Simulation summary

Crystal  System  Theory  Remark  Slab energy in excess of the bulk crystal and free H2O at 0 K, divided by the total area of both surfaces [J/m^2]  E_form from bulk monoclinic P21/c and free molecular H2O at 0 K [meV per cation]
free-standing (001) slab of polar orthorhombic (Pca21) Hf0.5Zr0.5O2 with 6 cation layers  [001] polar axis, alternating Hf/Zr cation planes, OH⁻ adsorption on the positive face and H⁺ adsorption on the negative face, 1 of each per 53 Å² (1×2) cell  one-shot HSE06 on r2SCAN+rVV10 orbitals and geometries  not checked against measurements; includes the effect of the field from its faces' net charge  1.397  450.9